Simulation summary

Calculations on hexagonal HfNi6Si6 (No. 191) with SevenNet-0 (machine-learned potential) yield a G_VRH of 59.08 GPa, a Hill-averaged Young's modulus of 159.8 GPa, a C11 of 225.8 GPa, a C12 of 131.7 GPa, a C13 of 137.2 GPa and a C33 of 421.9 GPa.
Calculations on Si substituting for As (site 2 of 4) in InGa2Al3As6 (R3) (1 in 24) with rev-vdW-DF2 (remark: doubtful: it includes the strain energy of another functional's geometry) yield a substitution energy E_sub of 1.74 eV.